Formula & Space group & Case & Theory & Result \\
\hline
β-Si3N4 & P63/m & interstitial Si, charge -3, spin 1/2, about C3h symmetry & PBEsol on HSE06 geometries & net spin on all the N atoms 0.32 electrons; net spin on all the Si atoms 0.69 electrons \\
N2 O1 Si2 & Cmc21 & silicon–nitrogen divacancy, +1 charge state, S = 1, near-C1 symmetry & PBEsol on HSE06 geometries & net spin on all the N atoms 1.70 electrons; net spin on all the O atoms 0.23 electrons; net spin on all the Si atoms 0.07 electrons \\